Formula & Case & Functional & Remark & Result \\
\hline
clean monoclinic HfO$_{2}$($\bar{1}$11) surface & surface Hf atom (bonded to 6 O, and to Cl of the adsorbate; 1.3 Å below the adsorbate-free surface's top heavy atom; one of 2 alike) beside intact adsorbed MoOCl4, surface concentration Γ = 0.76 nm⁻² & HSE06 ΔSCF on r2SCAN+rVV10 geometries & its lab check passed, but had no case like this; less sure for a transition metal in a compound & Hf 4f7/2 binding energy shift relative to the substrate peak 0.08 eV \\
low quartz (SiO$_{2}$) & gallium-sulfur pair (GaSi–SO), charge +2, spin 1/2, about C1 symmetry, nucleus: O with 1 S at 1.58 Å and 1 Si at 1.74 Å, 1.58 Å from the atom with the most spin & DD-PBE0 on HSE06 geometries & - & ¹⁷O Fermi contact term -28.1 MHz; ¹⁷O anisotropic HFCC A$_{aniso}$ (A∥ = A$_{iso}$ + 2A_aniso) -30.2 MHz; e²qQ/h for ¹⁷O -10.2 MHz; Voronoi spin population of the atom 0.161 electrons \\